DFT results

| Crystal | Space group | System | Method | Remark | Surface energy [J/m^2] |
|---|---|---|---|---|---|
| monoclinic copper silver phosphide (CuAgP4) | P2_1 | (100) face | DFT-r2SCAN | - | 0.4 |
| orthorhombic calcium titanium oxide (CaTi2O5) | Cmcm | (113) face | DFT-r2SCAN | - | 1.0 |
| (12-38) rhombohedral C14PSi13 surface | R3 | - | DFT-r2SCAN | - | 2.9 |
| hexagonal sodium tantalum oxide (NaTaO2) | P6_3/mmc | (0001) face | DFT-r2SCAN | may be polar | 1.8 |
| (310) cubic intermetallic Hf3Ag surface | Pm-3m | - | DFT-r2SCAN | - | 1.9 |
| triclinic scandium zirconium tantalum oxide (ScZr2TaO8) | P-1 | (21-1) face | DFT-r2SCAN | - | 1.1 |
| (111) tetragonal Mo3Sb5Te2 surface | I4/mmm | - | r2SCAN+rVV10 | - | 1.3 |
| (10-10) hexagonal H2SSc2 surface | P6_3/mmc | - | DFT-r2SCAN | - | 1.2 |
| SnO | R3 | (01-12) surface | r2SCAN+rVV10 | - | 0.6 |
| PaB12 | P63/mmc | (0001) surface | DFT-r2SCAN | - | 2.6 |
| cubic calcium scandium oxide (Ca3Sc4O8) | P4_332 | (211) face | DFT-r2SCAN | - | 1.1 |
| orthorhombic sodium lithium beryllium fluoride (NaLi3Be2F8) | Ima2 | (010) face | DFT-r2SCAN | - | 0.4 |
| NF3 | R3m | (32-51) surface | DFT-r2SCAN | - | 0.0 |
| NbTeI | R3m | (10-11) surface | r2SCAN+rVV10 | may be polar | 0.4 |
| hexagonal scandium tantalum boride (ScTaB4) | P6/mmm | (11-24) face | DFT-r2SCAN | - | 3.0 |
| CsRb8AuO | Cmcm | (011) surface | DFT-r2SCAN | - | 0.1 |
| monoclinic strontium arsenide (SrAs2) | P2_1/c | (021) face | r2SCAN+rVV10 | may be polar | 0.8 |
| orthorhombic yttrium indium oxide (Y5In2O2) | Imma | (001) face | DFT-r2SCAN | - | 1.0 |
| trigonal iron cobalt silicide (FeCo2Si6) | P-3m1 | (0001) face | DFT-r2SCAN | - | 1.7 |
| LiCu2TaS4 | P-42m | (001) surface | DFT-r2SCAN | - | 0.3 |
| Ta5GaSn2 | I4/mcm | (101) surface | DFT-r2SCAN | - | 1.8 |
| Sr2CuO2Cl | R-3m | (10-14) surface | r2SCAN+rVV10 | - | 0.7 |
| trigonal zinc cobalt manganese nitride (Zn2CoMn9N12) | P-3m1 | (20-21) face | DFT-r2SCAN | - | 1.4 |
| tetragonal hafnium zirconium iridium antimonide (HfZrIr2Sb2) | P-4m2 | (001) face | DFT-r2SCAN | may be polar | 2.0 |